## AlN (aluminum nitride) (F-43m), (1 1 0) facet, 10.8 Å film
revPBE+D3(BJ) results
ionization potential: 5.39 eV
experiment: AlN (P63mc): ionisation energy = 9.5 eV (air-exposed epitaxial film, unchanged after sputter and anneal, synchrotron ARUPS)

## intermetallic CoCu2 (P-3m1)
GGA-PBE results
net magnetic moment μ: 0.52 μB per atom

## intermetallic MnCo3Pt2Ni2 (C2/m)
GGA-PBEsol results
average distance between Co and its 12 nearest neighbours: 2.570 Å
average distance between Mn and its 12 nearest neighbours: 2.570 Å

## YNbO4 (yttrium niobate) (P2/c), (0 0 1) facet, 7.9 Å film
GGA-PBEsol results
E_vac − E_CBM: 3.65 eV

## CNTaTi (R3m), (11-20) facet, 7.7 Å film
GGA-PBE results
remark: doubtful: it includes the strain energy of another functional's geometry
surface energy γ: 3.08 J m-2

## wurtzite SiGe (P63mc), (10-10) surface, 13.6 Å film, hydrogen-capped
GGA-PBEsol results
excess energy per unit surface area vs. the bulk and free H2 molecules: 0.277 J m-2

## molybdenum vanadium sulfide (Mo3VS8) (Imm2), scandium substitutional on molybdenum (site 2 of 2), 1 in 6
PBE+D3(BJ) results
substitution energy E_sub: 0.11 eV

## AlIn3NSb3 (R3m), carbon substitutional on nitrogen, under +1.2% of biaxial strain in the (0001) plane (on the ordered crystal's own axes), 1 in 4
RPBE results
remark: doubtful: it includes the strain energy of another functional's geometry
substitution energy E_sub: 1.63 eV

## MnP-type ruthenium monophosphide
r²SCAN results
DOS near E_F (about ±0.2 eV): 0.493 states/eV per atom

## As2Ga3P (Cm)
GGA-PBE results
mean atomic volume: 22.7 Å^3/atom

## gallium aluminum antimonide (Ga2Al3Sb5) (C2), (1 0 0) facet, 19.4 Å film
r2SCAN+rVV10 results
ionization potential: 4.70 eV

## Cd2Se3TeZn2 (Cm)
GGA-PBEsol results
unit-cell parameter a: 15.51 Å
lattice parameter b: 4.194 Å
lattice parameter c: 7.315 Å
ρ: 5.645 g/cm3
mean nearest-neighbor separation: 2.531 Å
β angle of the conventional unit cell: 117.1 deg

## AsMg6P2Sb (C2/m)
r²SCAN results
remark: doubtful: it includes the strain energy of another functional's geometry
enthalpy of mixing ΔH_mix from the Cmme end members Mg3PAs and Mg3PSb: -2.146 meV/atom

## intermetallic CrAu3 (Pm-3m)
GGA-PBEsol results
min. optical phonon freq. at Γ (imag. as negative): 90.49 1/cm

## WCr3O8 (Cmmm), neutral Cr vacancy (site 1 of 2), 24-atom cell
GGA-PBEsol results
DOS near E_F (about ±0.4 eV): 0.305 states/eV per atom
cell spin magnetic moment: 10 μ_B
largest single-site spin moment (m_max): 2.266 μ_B

## manganese cobalt silicide (MnCo2Si), (110) thin film, about 8 Å thick, with Rh for the outermost Co
r²SCAN results
work function: 4.56 eV